Formula & Symmetry & Case & Theory & Remark & Electronic density of states near the Fermi level (within about 0.4 eV) [states/eV per atom] \\
\hline
TiCo$_{4}$Al & F$\bar{4}$3m & - & DFT (r2SCAN) & - & 1.240 \\
NbWS2Se2 & P3m1 & Bi substituting for W, 1 in 4 & DFT (LDA) & doubtful & 0.548 \\
α-Fe$_{2}$O$_{3}$ & R$\bar{3}$c & P$_{\mathrm{O}}$, doped with 16.7% phosphorus & DFT (r2SCAN) & doubtful: two programs disagree under PBEsol & 0.401 \\
HfZr$_{3}$C$_{2}$N$_{2}$ & Cm & S$_{\mathrm{N}}$ (next to 1 Hf and 5 Zr), doped with 12.5% sulfur & DFT (PBE) & - & 0.268 \\
TaMoN$_{2}$ & P3m1 & C$_{\mathrm{N}}$ (site 4 of 4), doped with 25% carbon & DFT (PBEsol) & - & 0.346 \\
Li$_{4}$BaNaSi$_{2}$ & Pmm2 & Ga$_{\mathrm{Li}}$ (site 2 of 2), doped with 25% gallium & DFT (PBE) & - & 0.285 \\
Pt2Al3 & P-3m1 & - & DFT (r2SCAN) & - & 0.176 \\
Pt6Si3Ge & C2/m & - & DFT (r2SCAN) & - & 0.326 \\
Zr$_{2}$AlN MAX phase & - & - & AM05 & - & 0.376 \\
Zr$_{4}$Al$_{2}$CN & P$\bar{3}$m1 & P$_{\mathrm{C}}$, substitution level 1/4 & DFT (PBEsol) & - & 0.391 \\
TiSi & Pnma & Zn$_{\mathrm{Si}}$, biaxial ε$_{∥}$ = +2.4% on (100), 25% Zn & DFT (PBE) & - & 0.666 \\
HfTiN & Pmn2$_{1}$ & neutral N$_{\mathrm{i}}$, simulation box of 24 atoms & DFT (PBE) & - & 0.505 \\
Ti3Nb3Al2C4 & P-3m1 & Sc substituting for Nb (3-fold site), 16.7% Sc & PBE+rVV10L & - & 0.322 \\
Hf$_{2}$Ta$_{2}$NbC$_{5}$ & R$\bar{3}$m & B$_{\mathrm{C}}$ (next to 3 Nb and 3 Ta), doped with 20% boron & DFT (PBEsol) & - & 0.279 \\
Li$_{2}$PdAl & F$\bar{4}$3m & - & vdW-DF-cx & doubtful & 0.374 \\
ordered Hf$_{0.5}$Ti$_{0.5}$N & P1 & neutral V$_{\mathrm{Hf}}$ (site 3 of 3), simulation box of 24 atoms & DFT (LDA) & - & 0.336 \\